Computed values

We ran r2SCAN+rVV10 on triclinic C20H14Co [P-1] and found that its formation enthalpy is 0.07 eV per atom.
When tetragonal Y2Cu4AlSi3 [P-4m2] is calculated with r2SCAN, the formation enthalpy is -0.60 eV per atom.
When monoclinic Ca3Pd2As4 [C2/m] is calculated with r2SCAN, the formation enthalpy is -0.95 eV per atom.
We ran r2SCAN on rhombohedral Ta2VC2 [R-3m] and found that its formation enthalpy is -0.62 eV per atom.
When monoclinic CsNb2PS10 [Pc] is calculated with r2SCAN+rVV10, the formation enthalpy is -0.88 eV per atom.
When orthorhombic PrAuAl [Pnma] is calculated with r2SCAN, the formation enthalpy is -0.80 eV per atom.
We ran r2SCAN on LuAlO3 [Cmcm] and found that its formation enthalpy is -3.50 eV per atom.
When HfCuAu [I4mm] is calculated with r2SCAN, the formation enthalpy is -0.37 eV per atom.